MnPd$_{3}$Te$_{8}$ [C2/m] | r2SCAN+rVV10 | density 7.74 g/cm³ | energy above competing phases 18 meV/atom | cohesive energy 3.42 eV/atom | states at Fermi level 0.48 per eV per atom
Cd$_{3}$Bi$_{4}$As$_{2}$ [P-1] | r2SCAN+rVV10 | density 8.68 g/cm³ | energy above competing phases 158 meV/atom | cohesive energy 2.18 eV/atom | states at Fermi level 0.27 per eV per atom
CaInBr$_{3}$ [Cmcm] | r2SCAN+rVV10 | density 4.13 g/cm³ | energy above competing phases -3 meV/atom | cohesive energy 3.54 eV/atom
Li2Mg3Si2 [R-3m] | r2SCAN+rVV10 | density 1.92 g/cm³ | energy above competing phases 39 meV/atom | cohesive energy 2.82 eV/atom | states at Fermi level 0.12 per eV per atom
Y$_{3}$MoO$_{6}$ [R-3] | r2SCAN+U | density 5.35 g/cm³ | energy above competing phases -6 meV/atom
MgGa2SnN4 [Pc] | r²SCAN | density 5.60 g/cm³ | energy above competing phases 14 meV/atom | cohesive energy 4.29 eV/atom
AgMg2GaTe4 [I-42m] | r²SCAN | density 4.75 g/cm³ | energy above competing phases 13 meV/atom | cohesive energy 2.96 eV/atom
FePO$_{4}$·H$_{2}$O [C2/c] | r2SCAN+U | density 3.19 g/cm³ | energy above competing phases -6 meV/atom